Calculated properties

Ta5Al (space group Cmmm, orthorhombic), +2.25% uniaxial strain parallel to [010] / r2SCAN / cell parameter a: 4.492 Å / b-axis lattice constant: 13.93 Å / lattice parameter c: 3.415 Å / theoretical density: 14.48 g/cc / average nearest-neighbour interatomic distance: 2.819 Å / shortest Ta–neighbor distance in the first coordination shell: 2.815 Å